Computed values

Formula, Case, Functional, Remark, Result
hexagonal gallium nitride, "complex formed by boron substituting for gallium and manganese substituting for gallium, charge +1, C1 symmetry, local vibrational mode: the 3rd highest of 10", r2SCAN, may lie within the host's longitudinal optical band, mode frequency (harmonic) 755 1/cm; harmonic LVM frequency for ¹⁰B instead of ¹¹B at the defect B site 769 1/cm
P42/nmc tetragonal Hf0.5Zr0.5O2 containing 6.25% calcium and 12.5% tantalum on the metal sites, "cell and ions relaxed to zero stress, single Hf13Zr13Ta4Ca2O64 SQS cell", r2SCAN+rVV10, "the tetragonal cell is distorted, and is tetragonal only on average", effective coordination number (ECN) of Ca 7.6; mean bond length at Ca sites 2.353 Å; effective coordination number (ECN) of O 3.0; mean bond length at O sites 2.110 Å